Computed values

## tantalum nitride (space group P$\bar{6}$m2), WC-type, uniaxial compression along [0001], other stress components relaxed
r²SCAN results
remark: past the first instability in r2SCAN
distance between the Ta-N neighbours that the load stretches most (at 20% compressive strain): 2.125 Å